At the r2SCAN level, orthorhombic NbCoB (Pnma) shows a volume of 10.8 Å³ per atom. According to r2SCAN with spin–orbit coupling, Na2Li2B2O5 (Cmcm) has a valence-band spin splitting Δv of 0.00 meV, a k-linear spin-splitting coefficient of the valence band of 0.00 eV Å, a CB spin splitting of 0.00 meV and a linear spin-splitting coefficient of the conduction band of 0.00 eV Å. According to r2SCAN, tetragonal PdAuZn (I4mm) has a reflectance at a wavelength of 450 nm of 55 %, a reflectance at a wavelength of 550 nm of 63 %, a reflectance at a wavelength of 633 nm of 73 % and a reflectance at a wavelength of 650 nm of 75 %. At the r2SCAN level, Na2InF5 (Cmcm) shows an energy spacing of the two uppermost valence bands of 0.06 eV. At the r2SCAN+rVV10 level, tetragonal K5AgI4 (I4/mmm) shows a me* (DOS) of 1.7 m0, an effective conduction band density of states (300 K) of 5.8e+19 cm⁻³, an energy offset of the second conduction band from the first of 0.97 eV, a hole effective mass of 2.8 m0, a density-of-states mass md* for holes of 2.7 m0 and an effective density of states at the valence band edge at room temperature of 1.1e+20 cm⁻³. At the HSE06 level, Li2CoO3 (C2/m) shows a calculated energy gap of 2.82 eV. At the r2SCAN level, orthorhombic AgPS (Pnma) shows a size of the S NMR quadrupolar coupling CQ of 29.8 MHz and a highest NQR transition frequency for S of 15.2 MHz. At the r2SCAN+U level, cubic Fr2TlCeF6 (Fm-3m) shows a spontaneous magnetization of 0.048 T. According to r2SCAN+rVV10, trigonal CsScGeBr6 (P312) has an average net Bader charge per Cs atom of 0.88 e, an average net Bader charge per Sc atom of 1.92 e, an average net Bader charge per Ge atom of 1.04 e and an average net Bader charge per Br atom of -0.64 e. At the r2SCAN+U level, orthorhombic CrSO4 (Cmcm) shows a size of the S NMR quadrupolar coupling CQ of 1.32 MHz and a highest NQR transition frequency for S of 0.678 MHz. At the r2SCAN+U level, monoclinic Mn2VO4 (Cm) shows a heat of formation of -2.17 eV per atom. According to r2SCAN, monoclinic RbKRuO4 (P21/m) has a conduction-band effective mass at 9° from the normal to the (001) plane of 19 m0, an electron effective mass along a direction 9° from [100] of 31 m0 and a conduction-band effective mass along b of 38 m0. At the r2SCAN level, Mg2Ag9Ga (P4/mmm) shows a CIE L* of 91, a redness (a*) of 0.00, a CIELAB b* (+ yellow, − blue) of 17 and a CIELAB chroma C* of 17. At the r2SCAN+rVV10 shifted to the HSE06 gap level, triclinic FrTlS4 (P1) shows a long-wavelength refractive index of 2.38, a high-frequency relative permittivity of 5.67, a refractive index n (λ = 589 nm) of 2.72, a birefringence Δn at long wavelengths of 0.342, an optical anisotropy Δn (589 nm) of 0.510 and an energy at which direct absorption first reaches 1 per micrometre of 2.25 eV. At the r2SCAN level, MgPtAu (Cm) shows a reflectance at a wavelength of 450 nm of 53 %, a reflectance at a wavelength of 550 nm of 56 %, a reflectance at a wavelength of 633 nm of 60 % and a reflectance at a wavelength of 650 nm of 60 %. At the r2SCAN level, IrPTe (Pca21) shows a first-order pressure coefficient of the electronic gap of -10.1 meV/GPa, a calculated ∂Eg/∂(ln V) of 1.65 eV, a calculated derivative of the smallest direct gap with respect to ln V of -0.65 eV and a bulk modulus under hydrostatic loading of 164 GPa. At the r2SCAN level, LaRhGeSi2 (I4mm) shows a shear modulus of 60.5 GPa, a modulus of elasticity of 154 GPa, a Poisson ratio (ν) of 0.28, a theoretical density of 6.60 g/cm3, a bulk modulus under hydrostatic loading of 115 GPa and a universal elastic anisotropy index of 0.00. At the HSE06 level, tetragonal Ag2HgO2 (P43212) shows a calculated direct band gap of 1.39 eV, a bandgap calculated with spin–orbit coupling (SOC) of 1.38 eV and a calculated Eg^dir (with SOC) of 1.38 eV. According to r2SCAN, monoclinic Ca2Zn2Ga (C2/c) has an average net Bader charge per Ca atom of 1.32 e, an average net Bader charge per Zn atom of -0.83 e and an average net Bader charge per Ga atom of -0.98 e. At the r2SCAN level, orthorhombic TiVMn (Imma) shows an average net Bader charge per Ti atom of 1.17 e, an average net Bader charge per V atom of -0.07 e and an average net Bader charge per Mn atom of -1.10 e. According to r2SCAN, Ca3C3I2 (Cmcm) has an average net Bader charge per Ca atom of 1.49 e, an average net Bader charge per C atom of -0.96 e and an average net Bader charge per I atom of -0.79 e. According to r2SCAN, tetragonal PtIn4Ga (I41/amd) has an Im ε_inter at ħω = 0.5 eV of 74, an Im ε_inter at ħω = 0.75 eV of 41, an Im ε_inter at ħω = 1 eV of 27, an Im ε_inter at ħω = 1.25 eV of 22, an Im ε_inter at ħω = 1.5 eV of 27 and an Im ε_inter at ħω = 2 eV of 38. According to HSE06, La2GeO4Se (Pbcm) has a calculated direct band gap of 3.38 eV and a bandgap calculated with spin–orbit coupling (SOC) of 3.36 eV. According to r2SCAN, Zr2CuAl (P4/mmm) has an elastic stiffness constant C11 of 160 GPa, an elastic stiffness constant C12 of 76.8 GPa, an elastic stiffness constant C13 of 101 GPa, an elastic stiffness constant C33 of 165 GPa, an elastic stiffness constant C44 of 70.4 GPa and an elastic stiffness constant C66 of 56.4 GPa.